{"formula": "Bi4 Ir6 O19", "sg": "I23, No. 197", "case": "neutral vacant O site", "xc": "r2SCAN", "change in net magnetic moment per vacancy [Bohr magnetons]": -1.56}
{"formula": "Cd1 Sn1 Te4 Tl2", "sg": "I-42m, No. 121", "case": "neutral vacant Te site", "xc": "r2SCAN+rVV10", "change in net magnetic moment per vacancy [Bohr magnetons]": 0.00}